DFT results

## SrLa2S2F4 (I4/mmm)
r2SCAN+rVV10 results
hole effective mass m_h* harmonically averaged over directions: 0.655 m0

## Ga2WTi5 (I4/mmm, #139)
r²SCAN results
crystal density: 7.281 g/cc
⟨d_NN⟩: 2.750 Å
unit cell dimension a: 4.604 Å
c-axis length: 12.11 Å
mean distance d_avg of the 14 nearest atoms from the Ga site: 2.942 Å

## AlNiZr (P6_3/mmc, #194)
r2SCAN+rVV10 results
density of states within about 0.2 eV of the Fermi energy: 0.493 states/eV per atom

## ZnPb3S3Te (Pm, #6)
r²SCAN results
mean distance d_avg of the 4 nearest atoms from the Pb site: 2.935 Å

## SbGaSO6 (P312, #149)
MACE-MPA-0 (machine-learned potential) results
softest optical mode frequency at q = 0 (negative if unstable): -124.9 cm^-1

## Cd2Hg2S3Te (Pc)
r²SCAN results
average distance from Hg to its 4 nearest neighbors: 2.639 Å
average distance from Cd to its 4 nearest neighbors: 2.623 Å

## HfSi (Cmcm)
MACE-MPA-0 (machine-learned potential) results
remark: without LO-TO splitting
ω_max(Γ): 377 cm^-1

## CoBr3 (C2/m)
r2SCAN+SOC results
theoretical direct gap E_g,dir: 1.392 eV

## InKGe2O6 (C2/c, #15)
MACE-MPA-0 (machine-learned potential) results
E_form: -1.87 eV atom⁻¹

## Nb2Ta2CN (P3m1, #156), (0001)-plane biaxial strain: +2%
MS-PBEl results
density of states within about 0.2 eV of the Fermi energy: 0.384 states/eV per atom
energy difference ΔE with respect to the unstrained lattice: 15.34 meV atom⁻¹
mean biaxial stress (tension positive): 9.051 GPa

## monoclinic Cu2SiS3, uniaxial strain ∥ [001]: +1.2%
PET-MAD-S 1.6 (machine-learned potential) results
energy difference ΔE with respect to the unstrained lattice: 0.786 meV atom⁻¹
applied uniaxial stress (σ > 0 for tension): 1.190 GPa

## YAgSe2 (P-421m)
PBEsol results
conduction-band effective mass: 0.32 m0

## PbZr2HfO8 (I-42m, #121), pressure: 5 GPa
r2SCAN+rVV10 results
mean atomic volume: 11.3 Å³/atom

## YTlSe2 (P63/mmc)
r²SCAN results
hole effective mass m_h* harmonically averaged over directions: 0.295 m0

## In2CO (R-3m, #166)
r²SCAN results
unit cell dimension a: 3.472 Å
c-axis length: 33.97 Å
crystal density: 7.241 g/cc
⟨d_NN⟩: 2.237 Å

## Ag2Al2Se3Te (C2)
SevenNet-0+D3(BJ) (machine-learned potential) results
mean atomic volume: 25.7 Å³/atom